With r2SCAN meta-GGA, we obtain for a freestanding 0.83-nm-diameter nanowire oriented along the [100] direction of ditantalum silicide [#140] (21 atoms per repeat, as Ta14Si7) (remark: magnetic here, unlike the bulk, perhaps spuriously) an average relaxation-induced bond strain with respect to the ideal as-cut geometry of -1.7 % and a max. NW cross-sectional width (nucleus to nucleus) of 7.5 Å.